First-principles data

YBeCl [P-3m1, #164] by linear response in r2SCAN → λ<sub>ep</sub> (r2SCAN) 0.55
PtCuBe<sub>2</sub> [Fm-3m, #225] by linear response in r2SCAN → λ<sub>ep</sub> (r2SCAN) 0.52
NaAu<sub>4</sub>Hg [F-43m, #216] by linear response in r2SCAN → λ<sub>ep</sub> (r2SCAN) 0.50
Sn<sub>4</sub>P<sub>3</sub>S [Pm-3m, #221] by linear response in r2SCAN → λ<sub>ep</sub> (r2SCAN) 0.82
Zr<sub>3</sub>HgAl [Cmmm, #65] by linear response in r2SCAN → λ<sub>ep</sub> (r2SCAN) 0.50
ZrTi2Tc2 [I4/mmm] by linear response in r2SCAN → λ<sub>ep</sub> (r2SCAN) 0.54
Th<sub>2</sub>RhAu [P2<sub>1</sub>/m, #11] by linear response in r2SCAN → λ<sub>ep</sub> (r2SCAN) 0.55
KNb2B2O2 [R-3m] by linear response in r2SCAN → λ<sub>ep</sub> (r2SCAN) 0.34